First-principles data

Fe3Ni2 in I4/mmm; DFT (r2SCAN); mass density: 8.35 g/cm^3; E_hull (compound itself excluded from the hull): 62 meV atom⁻¹; atomization energy per atom: 4.69 eV atom⁻¹; DOS at the Fermi level: 0.96 per eV per atom
intermetallic Ag3Zn5Al3 in P3m1; DFT (r2SCAN); mass density: 7.09 g/cm^3; E_hull (compound itself excluded from the hull): 32 meV atom⁻¹; atomization energy per atom: 2.44 eV atom⁻¹; DOS at the Fermi level: 0.30 per eV per atom
Ag2ZnSiTe4 in I-4; DFT (r2SCAN); mass density: 5.69 g/cm^3; E_hull (compound itself excluded from the hull): -7 meV atom⁻¹; atomization energy per atom: 2.85 eV atom⁻¹
intermetallic Ba3Bi4 in P213; r²SCAN+rVV10; mass density: 7.11 g/cm^3; E_hull (compound itself excluded from the hull): 77 meV atom⁻¹; atomization energy per atom: 3.33 eV atom⁻¹
Hf15 O32 Si1 in I-4, without spin polarization; DFT (r2SCAN); mass density: 10.00 g/cm^3; atomization energy per atom: 7.68 eV atom⁻¹
ordered Cs2BeSn0.5Ge0.5Te4 in F222; r²SCAN+rVV10; mass density: 4.60 g/cm^3; E_hull (compound itself excluded from the hull): 42 meV atom⁻¹; atomization energy per atom: 3.10 eV atom⁻¹
potassium hydride in P63/mmc; DFT (r2SCAN); mass density: 1.48 g/cm^3; E_hull (compound itself excluded from the hull): 15 meV atom⁻¹; atomization energy per atom: 1.87 eV atom⁻¹; vs measured: KH (Fm-3m): density = 1.43 g/cm³ (298 K), cohesive energy = 1.89 eV per atom
monoclinic bismuth chromite; r²SCAN+U; mass density: 8.61 g/cm^3; E_hull (compound itself excluded from the hull): 20 meV atom⁻¹; vs measured: density = 8.715 g/cm³ (perovskite, from unit-cell volume)
Ba2 Ge3 O8 in P-3; DFT (r2SCAN); mass density: 5.08 g/cm^3; E_hull (compound itself excluded from the hull): 109 meV atom⁻¹; atomization energy per atom: 5.20 eV atom⁻¹
yttrium sulfide in Pnma; DFT (r2SCAN); mass density: 4.20 g/cm^3; E_hull (compound itself excluded from the hull): 17 meV atom⁻¹; atomization energy per atom: 5.81 eV atom⁻¹; vs measured: Y2S3 (P21/m): cohesive energy = 5.91 eV per atom (heats of formation); Y2S3 (monoclinic, P21/m): density = 3.87 g/cm³ (theoretical density)
yttrium telluride (Y2Te7) in Cmcm; rev-vdW-DF2; mass density: 6.48 g/cm^3; E_hull (compound itself excluded from the hull): 19 meV atom⁻¹; DOS at the Fermi level: 0.31 per eV per atom
Ag1 Au1 Si1 Te4 Zn1 in I-4; r²SCAN+rVV10; mass density: 6.50 g/cm^3; E_hull (compound itself excluded from the hull): 44 meV atom⁻¹; atomization energy per atom: 3.09 eV atom⁻¹
Be2PoTe in R3m; r²SCAN+rVV10; mass density: 6.22 g/cm^3; E_hull (compound itself excluded from the hull): 6 meV atom⁻¹; atomization energy per atom: 3.46 eV atom⁻¹
intermetallic DyMg2Rh3 in I4/mmm; DFT (r2SCAN); mass density: 8.79 g/cm^3; E_hull (compound itself excluded from the hull): 9 meV atom⁻¹; DOS at the Fermi level: 0.43 per eV per atom
Ni4O5 in I4/m; DFT (r2SCAN); mass density: 6.11 g/cm^3; E_hull (compound itself excluded from the hull): 104 meV atom⁻¹; atomization energy per atom: 4.68 eV atom⁻¹; DOS at the Fermi level: 0.43 per eV per atom
Sc2GeSe2 in P4/nmm; DFT (r2SCAN); mass density: 5.12 g/cm^3; E_hull (compound itself excluded from the hull): 52 meV atom⁻¹; atomization energy per atom: 4.92 eV atom⁻¹; DOS at the Fermi level: 0.30 per eV per atom
neodymium zirconium oxide (Nd2Zr3O9) in P-1; DFT (r2SCAN); mass density: 6.41 g/cm^3; E_hull (compound itself excluded from the hull): 34 meV atom⁻¹
spinel zinc indium sulfide; r²SCAN+rVV10; mass density: 4.72 g/cm^3; E_hull (compound itself excluded from the hull): -9 meV atom⁻¹; atomization energy per atom: 3.59 eV atom⁻¹; vs measured: density = 4.74 g/cm³ (spinel, prepared at 40 kbar and 670 K, quenched)
F1 Na2 O2 Y1 in P-3m1; DFT (r2SCAN); mass density: 3.85 g/cm^3; E_hull (compound itself excluded from the hull): 11 meV atom⁻¹; atomization energy per atom: 5.15 eV atom⁻¹
ordered Hf0.5Ti0.5N in R-3m; DFT (r2SCAN); mass density: 9.95 g/cm^3; E_hull (compound itself excluded from the hull): 41 meV atom⁻¹; atomization energy per atom: 7.05 eV atom⁻¹; DOS at the Fermi level: 0.39 per eV per atom
gallium nitride (Ga5N4) in Pm; DFT (r2SCAN); mass density: 5.99 g/cm^3; atomization energy per atom: 4.19 eV atom⁻¹; DOS at the Fermi level: 0.084 per eV per atom
calcium titanium tin oxide (CaTi2SnO6) in P21/m; DFT (r2SCAN); mass density: 5.01 g/cm^3; E_hull (compound itself excluded from the hull): 112 meV atom⁻¹; atomization energy per atom: 6.07 eV atom⁻¹
Na2PbNiO4 in I212121; r²SCAN+U; mass density: 6.64 g/cm^3; E_hull (compound itself excluded from the hull): 23 meV atom⁻¹
calcium tantalum niobium oxide (Ca3Ta4Nb2O12) in Pmm2; DFT (r2SCAN); mass density: 7.71 g/cm^3; atomization energy per atom: 6.96 eV atom⁻¹